Computed values

## trigonal ScBaO₆I [P312]
SevenNet-0 (machine-learned potential) results
formation energy per atom: -2.0 eV/atom

## hexagonal Ga₂SbAs [P6̄m2]
SevenNet-l3i5 (machine-learned potential) results
formation energy per atom: 0.0 eV/atom

## cupric molybdate-III [P1̄]
DFT-PBEsol results
remark: not the ground state
formation energy per atom: -1.5 eV/atom
experiment: formation enthalpy = -226.6 kcal/mol

## orthorhombic Pt₄Ce₃Ge₂Si₂ [Immm]
MS-B86bl results
remark: doubtful: it includes the strain energy of another functional's geometry
formation energy per atom: -1.1 eV/atom

## rhombohedral TlLiKAs [R3m]
DFT (LDA) results
formation energy per atom: -0.4 eV/atom

## cubic IrGe₂ [Fm3̄m]
BLYP results
formation energy per atom: -0.2 eV/atom

## Ag7Ni3 [C2/m]
DFT-PBEsol results
formation energy per atom: 0.2 eV/atom

## TaMo2O8 [C2/m]
DFT-r2SCAN results
remark: doubtful: it includes the strain energy of another functional's geometry
formation energy per atom: -2.4 eV/atom

## orthorhombic MoTaAsSb [Imm2]
DFT-r2SCAN results
formation energy per atom: -0.1 eV/atom

## tetragonal Al₂Ag₅Ca₂ [P4/mmm]
optB88-vdW results
remark: doubtful: it includes the strain energy of another functional's geometry
formation energy per atom: -0.3 eV/atom

## rhombohedral Pb₈Si₇C [R3m]
DFT-r2SCAN results
formation energy per atom: 0.6 eV/atom

## trigonal Sn₂CuNi₈Ag [P3m1]
DFT-HSE06 results
formation energy per atom: 0.1 eV/atom

## monoclinic C₇H₅As [Pc]
r2SCAN+rVV10 results
formation energy per atom: 0.3 eV/atom

## tetragonal NiRu₂Ti [I4̄m2]
DFT-PBEsol results
formation energy per atom: -0.2 eV/atom

## tetragonal Tl₆YLu [P4/mmm]
DFT-PBEsol results
formation energy per atom: -0.3 eV/atom

## Fe3NiS6 [R-3]
DFT (LDA) results
remark: doubtful: it includes the strain energy of another functional's geometry
formation energy per atom: -0.6 eV/atom

## monoclinic VNb₄TaC₃ [Cm]
revTPSS results
remark: doubtful: it includes the strain energy of another functional's geometry
formation energy per atom: -0.6 eV/atom

## monoclinic SnAuP [C2]
WC results
remark: doubtful: it includes the strain energy of another functional's geometry
formation energy per atom: -0.1 eV/atom

## rhombohedral tungsten diboride [R3̄m]
rMS-RPBEl results
formation energy per atom: -0.3 eV/atom

## trigonal ZnCdO₂ [P3m1]
PBEsol+D3 results
formation energy per atom: -1.3 eV/atom

## tetragonal SnCu₅Si [P4/mmm]
TM results
remark: doubtful: it includes the strain energy of another functional's geometry
formation energy per atom: 0.0 eV/atom

## trigonal GaIn₃N₃Sb [P3m1]
r2SCAN+rVV10 results
formation energy per atom: -0.1 eV/atom

## hexagonal InHf₃ [P6₃/mmc]
DFT-r2SCAN results
formation energy per atom: -0.2 eV/atom

## orthorhombic AgIn₂Sb [Amm2]
OFR2 results
remark: doubtful: it includes the strain energy of another functional's geometry
formation energy per atom: 0.0 eV/atom

## orthorhombic Ni₂AlRu₆Nb₃ [Immm]
MACE-MPA-0 (machine-learned potential) results
formation energy per atom: -0.2 eV/atom

## rhombohedral In₄GaAs₄Bi [R3m]
DFT-r2SCAN results
formation energy per atom: -0.3 eV/atom

## trigonal Sn₄TeS₇ [P3m1]
DFT (LDA) results
remark: doubtful: it includes the strain energy of another functional's geometry
formation energy per atom: -0.4 eV/atom

## triclinic C₅H₈BrIN₂OSe [P1̄]
r2SCAN+D3(BJ) results
formation energy per atom: -0.3 eV/atom

## hexagonal Hf₃ScC₂Te₂ [P6̄m2]
DFT-r2SCAN results
formation energy per atom: -1.0 eV/atom

## Fe5Si7 [I4mm]
DFT-r2SCAN results
formation energy per atom: -0.1 eV/atom

## tetragonal AgPt₅P [P4/mmm]
DFT-r2SCAN results
formation energy per atom: -0.2 eV/atom

## monoclinic AlAgMgSe₃ [Cc]
BEEF-vdW results
remark: doubtful: it includes the strain energy of another functional's geometry
formation energy per atom: -0.8 eV/atom